Computed values

Formula	Space group	Case	Theory	Result	experiment
ZnPa2O6	P-31m	-	r²SCANh	net spin moment 0.00 μB/atom	-
CsNaGe2O5	P21/c	-	HSE06	heat of formation -1.80 eV atom⁻¹	-
PaCo5H2	Cmmm	-	r²SCAN	largest local moment 2.00 Bohr magnetons; saturation magnetization 0.83 T; magnitude of the spin polarization at the Fermi level 6 %; energy of the lowest non-ferromagnetic order relative to the ferromagnetic state 59 meV per magnetic atom	-
(010)-oriented As2P2S7 surface	P2_1/c	-	r²SCAN+rVV10	surface energy 0.21 J/m²	-
TiV4Ge3	I4/mcm	-	r²SCAN	modulus of rigidity (G) 87 GPa; E-modulus 211 GPa	-
Sr3RhZn2	Pnma	-	r²SCAN+rVV10	heat of formation -0.29 eV atom⁻¹	-
Rb3LiZn2Mo4O16	I-42d	-	r²SCAN	cell volume per atom 16.1 Å^3/atom	-
Cr2Mn2SiB4	Immm	element: Si	r²SCAN	surface energy of the most stable facet and termination 1.95 J/m²; electron work function for the energetically most favorable surface orientation and termination 4.80 eV; Si fraction of the lowest-energy surface in top view 47 %	-
tetrataenite (FeNi)	-	(100) facet	r²SCAN	surface energy 2.57 J/m²	-
(11-20)-oriented CHA-type SiO2 surface	-	-	r²SCAN	surface energy 0.95 J/m²	SiO2 (quartz, P3121): surface energy 0.76 J/m² (single crystal, (11-20) face, 298 K, double cantilever cleavage)
AlMoO5	C2/c	-	r²SCAN+U	net spin moment 0.00 μB/atom	-
Co4Pt20BP3	P4/mmm	-	r²SCAN	modulus of rigidity (G) 76 GPa; E-modulus 207 GPa	-
Hf8C2O	C2/m	-	r²SCAN	heat of formation -0.88 eV atom⁻¹	-
(0001)-oriented In8Bi surface	P-31m	-	r²SCAN+rVV10	surface energy 0.44 J/m²	-
Ni8O7	P-3m1	-	r²SCAN	heat of formation -1.03 eV atom⁻¹	-
Y2RuRh	Fm-3m	-	r²SCAN	net spin moment 0.00 μB/atom	-